{"formula": "orthorhombic V3W3Cr2", "sg": "Immm", "xc": "r2SCAN", "E_form [eV atom⁻¹]": 0.0}
{"formula": "hexagonal LaScNiP2", "sg": "P6_3mc", "xc": "PBEsol", "E_form [eV atom⁻¹]": -1.4}
{"formula": "monoclinic Mg2Zn4Se4TeS", "sg": "Cm", "xc": "WC", "E_form [eV atom⁻¹]": -0.8}
{"formula": "monoclinic Nb5CrW4", "sg": "Cm", "xc": "MACE-MPA-0 (machine-learned potential)", "E_form [eV atom⁻¹]": 0.0}
{"formula": "triclinic Al2Ga4P5As", "sg": "P1", "xc": "PBEsol", "E_form [eV atom⁻¹]": -0.4}
{"formula": "monoclinic BiSb5Se6Te3", "sg": "Cm", "case": "2D form, 1L", "xc": "rVV10", "E_form [eV atom⁻¹]": -0.1}
{"formula": "hexagonal K6InTe4Cl", "sg": "P6_3mc", "xc": "PBEsol", "E_form [eV atom⁻¹]": -1.1}
{"formula": "rhombohedral MgLaAu4Zn2", "sg": "R-3m", "xc": "r2SCAN-L", "remark": "doubtful: it includes the strain energy of another functional's geometry", "E_form [eV atom⁻¹]": -0.5}
{"formula": "TiTaO4", "sg": "P21/c", "xc": "MACE-MPA-0 (machine-learned potential)", "E_form [eV atom⁻¹]": -3.0}
{"formula": "orthorhombic LaCrB4", "sg": "Cmmm", "xc": "PET-OMat-S (machine-learned potential)", "E_form [eV atom⁻¹]": -0.5}
{"formula": "Hf5Cr3Zn4N4", "sg": "Cm", "xc": "MACE-MPA-0 (machine-learned potential)", "remark": "doubtful: the cells may differ in a second way, such as a distortion that only some of them made, so their differences needn't come from the stated change", "E_form [eV atom⁻¹]": -0.7}
{"formula": "orthorhombic Hf3Co2Si2Ge", "sg": "Cmc2_1", "xc": "SevenNet-0 (machine-learned potential)", "E_form [eV atom⁻¹]": -0.8}